First-principles data

Formula; Symmetry; System; Functional; Remark; E − E(Imm2 order, 29% unlike pairs) [meV atom⁻¹]
Sn₂Si₅Ge₇; Imm2, orthorhombic; Imm2 site ordering, fraction of unlike pairs = 43%; DFT-LDA; doubtful: it includes the strain energy of another functional's geometry; 0.394